DFT results

formula; case; functional; remark; result
4H-SiC; complex of a P dopant on a Si site and a vanadium dopant on a Si site, 4H polytype, charge 0, spin 1, on the quasi-cubic site of Si and the quasi-cubic site of Si, about C1 symmetry, nucleus: V with 4 C at 2.01 to 2.06 Å, part of the defect and with the most spin; r2SCAN on HSE06 geometries; -; net spin on the atom (in its Voronoi cell) 1.809 electrons
bilayer of GaSe-type GaInS2 (S-In-Ga-S from the bottom) on ZrS2 in AbC CaaC stacking; sites lettered from the bottom, anions in capitals, strained to a common lattice; r2SCAN+rVV10; not checked against measurements; "energy relative to AbC AbbA stacking 69.94 meV per unit cell; interlayer spacing between the facing atomic planes 3.636 Å; electrostatic potential step (vacuum above minus below) 487.0 mV"